First-principles data

wurtzite gallium(III) nitride (P6₃mc, No. 186), Nᵢ–B_Ga complex, charge +3, Cs symmetry, local vibrational mode: the 5th highest of 13, mostly of atoms other than the defect's N and B | r2SCAN meta-GGA | isotope shift of the harmonic wavenumber (¹⁵N in place of ¹⁴N at the defect's N) -1.8 cm-1